Computed values

At the LAK + Boltzmann transport with a constant mean free path level, SrZn2Ge2 in I4/mmm, no. 139 (r2SCAN-relaxed structure) (remark: the same calculation in r2SCAN missed its lab check) shows a Hall carrier density at 295 K from the absolute value of the average Hall coefficient of 2.14 ×10²² cm⁻³ and a Hall-effect mobility at 295 K per nm of carrier mean free path of 0.901 cm²/Vs.